Simulation summary

1. a 5-layer stack of BN in Ab Bc Cb Bc Cb stacking, sites lettered from the bottom, anions in capitals: rev-vdW-DF2 with spin-orbit coupling (remark: not checked against measurements) VBM energy at K with the top-side vacuum level set to zero -5.900 eV, share of the VBM partial charge density in layer 1 from the bottom 100 %, share of the VBM partial charge density in layer 2 from the bottom 0.00 %, share of the VBM partial charge density in layer 3 from the bottom 0.00 %, share of the VBM partial charge density in layer 4 from the bottom 0.00 %, share of the VBM partial charge density in layer 5 from the bottom 0.00 %
2. cubic ZnTe (zinc telluride) (space group No. 216), $\mathrm{C_{Te}}$: HSE (remark: spin-orbit coupling matters here, and is left out; may be too deep) transition level ε(-1/-2) measured from the VBM 0.46 eV, transition level ε(-1/-2) measured down from the CBM 1.86 eV
3. isolated system of one neutral palladium atom and one neutral lutetium atom, lowest-energy state found, with respect to the isolated atoms: scalar-relativistic r2SCAN (remark: not checked against measurements) interaction energy at a separation of 0.35 Å 10821.5 eV, interaction energy at a separation of 0.4 Å 7387.8 eV, interaction energy at a separation of 0.45 Å 5134.6 eV, interaction energy at a separation of 0.5 Å 3597.5 eV, interaction energy at a separation of 0.6 Å 1902.2 eV, interaction energy at a separation of 0.7 Å 1076.3 eV
4. bare Ru(0001), reaction HfCp2Cl2 → C10H9Cl2Hf* + H* (by C-H scission; HfCp2Cl2 = dichlorobis(cyclopentadienyl)hafnium) at a full inhibitor layer of acetic acid (bound by AcOH → C2H3O2* + ½ H2; 7.6 per nm²), 1.57 nm² cell, gas at 10 Pa: transition-state theory on r2SCAN+rVV10 (remark: not checked against measurements; a surface atom is drawn up, over an unknown barrier; from a constrained structure, not a true saddle; the final products' energy is unknown; with estimated vibrations) log10 of the net rate per site in s⁻¹ at 150 °C, for this reaction in the absence of competing ones -66.9, log10 of the net rate per site in s⁻¹ at 250 °C, for this reaction in the absence of competing ones -54.4, log10 of the net rate per site in s⁻¹ at 350 °C, for this reaction in the absence of competing ones -45.9